DFT results

r2SCAN+rVV10 gives C4H8CdO6 in P21/c, No. 14 a heat of formation of -0.88 eV per atom.